DFT results

| Compound | Space group | Functional | Result | lab value |
|---|---|---|---|---|
| MgHg | Pm-3m, No. 221 | PBE | mass density 8.70 g/cm^3; formation energy ΔE_cp relative to the most competing phases -48 meV atom⁻¹; cohesive energy per atom 1.07 eV per atom; N(E_F) 0.35 per eV per atom | - |
| PdV2Se6 | C2/m, No. 12 | r²SCAN+rVV10 | mass density 6.21 g/cm^3; formation energy ΔE_cp relative to the most competing phases 50 meV atom⁻¹; cohesive energy per atom 4.02 eV per atom; N(E_F) 0.25 per eV per atom | - |
| HfNiCuSi2 | P4/nmm, No. 129 | r2SCAN | mass density 8.65 g/cm^3; formation energy ΔE_cp relative to the most competing phases 15 meV atom⁻¹; cohesive energy per atom 5.45 eV per atom; N(E_F) 0.37 per eV per atom | - |
| GaSbO4 | P-421m | r²SCAN+rVV10 | mass density 6.61 g/cm^3; formation energy ΔE_cp relative to the most competing phases -105 meV atom⁻¹; cohesive energy per atom 4.74 eV per atom | GaSbO4 (tetragonal, P42/mnm): density = 6.57 g/cm³ |
| K13Mg(PO4)Te6 | R-3m | r2SCAN | mass density 2.52 g/cm^3; formation energy ΔE_cp relative to the most competing phases 8 meV atom⁻¹; cohesive energy per atom 3.28 eV per atom | - |
| HoPdCu4 | F-43m, No. 216 | r2SCAN | mass density 10.27 g/cm^3; formation energy ΔE_cp relative to the most competing phases -24 meV atom⁻¹; N(E_F) 0.62 per eV per atom | - |
| LaIrInSnGe | P4/nmm | r2SCAN | mass density 9.02 g/cm^3; formation energy ΔE_cp relative to the most competing phases 43 meV atom⁻¹; cohesive energy per atom 4.78 eV per atom; N(E_F) 0.29 per eV per atom | - |
| Li2BaLaGe3 | Cmcm, No. 63 | PBE | mass density 4.99 g/cm^3; cohesive energy per atom 3.53 eV per atom; N(E_F) 0.30 per eV per atom | - |
| Zr2Sn2C | R-3m | PBE | mass density 7.18 g/cm^3; formation energy ΔE_cp relative to the most competing phases 48 meV atom⁻¹; cohesive energy per atom 5.92 eV per atom; N(E_F) 0.29 per eV per atom | - |
| Ca3Ni8Ag | R3m | r2SCAN | mass density 6.69 g/cm^3; formation energy ΔE_cp relative to the most competing phases 56 meV atom⁻¹; cohesive energy per atom 3.94 eV per atom; N(E_F) 0.67 per eV per atom | - |
| alpha-LiSiON | - | r2SCAN | mass density 2.76 g/cm^3; formation energy ΔE_cp relative to the most competing phases -15 meV atom⁻¹; cohesive energy per atom 5.51 eV per atom | - |
| Pa2NiIn4Te2 | I4/mmm, No. 139 | r2SCAN | mass density 8.99 g/cm^3; formation energy ΔE_cp relative to the most competing phases 17 meV atom⁻¹; cohesive energy per atom 4.02 eV per atom; N(E_F) 0.60 per eV per atom | - |
| C15 LaOs2 | Fd-3m, No. 227 | PBE | mass density 14.80 g/cm^3; formation energy ΔE_cp relative to the most competing phases 62 meV atom⁻¹; cohesive energy per atom 7.03 eV per atom; N(E_F) 1.22 per eV per atom | - |
| LiAc2Ir3 | R-3m, No. 166 | PBE | mass density 14.17 g/cm^3; formation energy ΔE_cp relative to the most competing phases 51 meV atom⁻¹; cohesive energy per atom 5.58 eV per atom; N(E_F) 0.67 per eV per atom | - |
| Ho2NiCuSb2 | P-4m2, No. 115 | PBEsol | mass density 9.32 g/cm^3; N(E_F) 0.30 per eV per atom | - |
| BiHfF7 | P2_1, No. 4 | r2SCAN | mass density 5.90 g/cm^3; cohesive energy per atom 5.05 eV per atom | - |
| NaAuGe | Imm2, No. 44 | PBE | mass density 7.71 g/cm^3; formation energy ΔE_cp relative to the most competing phases -50 meV atom⁻¹; cohesive energy per atom 2.93 eV per atom; N(E_F) 0.28 per eV per atom | - |
| half-Heusler TaIrSn | - | r2SCAN | mass density 13.75 g/cm^3; formation energy ΔE_cp relative to the most competing phases -182 meV atom⁻¹; cohesive energy per atom 6.73 eV per atom | - |
| Hg2Nb2O7 pyrochlore | - | r2SCAN | mass density 8.06 g/cm^3; formation energy ΔE_cp relative to the most competing phases -11 meV atom⁻¹; cohesive energy per atom 5.06 eV per atom | - |
| PdO2 | P-3m1, No. 164 | rev-vdW-DF2 | mass density 6.65 g/cm^3; formation energy ΔE_cp relative to the most competing phases 16 meV atom⁻¹ | PdO2 (rutile, P42/mnm): density = 7.44 g/cm³ (powder, pycnometric) |
| Mg2BeCl6 | P-31m | r²SCAN+rVV10 | mass density 2.42 g/cm^3; cohesive energy per atom 3.65 eV per atom | - |
| UPb3 | Pm-3m | r2SCAN | mass density 12.44 g/cm^3; formation energy ΔE_cp relative to the most competing phases -26 meV atom⁻¹; cohesive energy per atom 3.62 eV per atom; N(E_F) 0.62 per eV per atom | density = 12.93 g/cm³ (L12, X-ray density, X-ray powder diffraction) |
| LaIr5 | P6/mmm, No. 191 | r²SCAN+rVV10 | mass density 17.28 g/cm^3; formation energy ΔE_cp relative to the most competing phases 106 meV atom⁻¹; cohesive energy per atom 7.31 eV per atom; N(E_F) 1.23 per eV per atom | - |
| rhombohedral LaOF | - | r2SCAN | mass density 6.05 g/cm^3; formation energy ΔE_cp relative to the most competing phases -58 meV atom⁻¹; cohesive energy per atom 6.70 eV per atom | LaOF (phase not stated): density = 6.02 g/cm³ |